Calculations on a (010)-oriented surface of monoclinic O$_{8}$RbV$_{3}$ (space group P2$_{1}$/m, No. 11) (terminated by O (out of VO), with V (out of VO), O, O, RbVO$_{2}$, O, O and VO beneath, from the bulk band edges) with HSE06 yield an EA of 5.21 eV.
Calculations on a (100)-oriented surface of cubic BiRhS (space group P2$_{1}$3, No. 198) (BiS-terminated, with Rh beneath, from the bulk band edges) with r²SCAN yield an EA of 4.28 eV.
With r²SCAN+U, we obtain for a (010)-oriented surface of monoclinic Ca$_{2}$MnO$_{6}$W (space group P2$_{1}$/c, No. 14) (O-terminated, with O beneath, from the bulk band edges) an EA of 3.24 eV.
With HSE06, we obtain for the (010) surface of Sr2P2S6 (space group P21/c) (ending in S over S, from the bulk band edges) an EA of 2.61 eV.
With HSE06, we obtain for a (01$\bar{1}$2)-oriented surface of rhombohedral C$_{2}$O$_{6}$SrZn (space group R$\bar{3}$, No. 148) (terminated by half a plane of O, with C, O, half a plane of O and SrZn beneath, from the bulk band edges) an EA of 2.04 eV.
Calculations on a (10$\bar{1}$0)-oriented surface of trigonal ordered Mg$_{0.2}$Zn$_{0.8}$S (space group P3m1, No. 156) (Mg$_{2}$Zn$_{3}$S$_{5}$-terminated, with Zn$_{5}$S$_{5}$ beneath, from the bulk band edges) with r²SCAN yield an EA of 3.26 eV.
Calculations on a (100)-oriented surface of antiperovskite Ca$_{3}$OPb (terminated by half a plane of Ca$_{2}$O, with CaPb beneath, from the bulk band edges) with HSE06 (remark: The ionisation energy lies outside the usual range, so it may be wrong) yield an EA of 1.28 eV.
With r²SCAN, we obtain for a (10$\bar{1}$2)-oriented surface of trigonal Ca$_{2}$MgO$_{3}$ (space group P$\bar{3}$m1, No. 164) (Ca$_{2}$MgO$_{3}$-terminated, with Ca$_{2}$MgO$_{3}$ beneath, from the bulk band edges) an EA of -0.09 eV.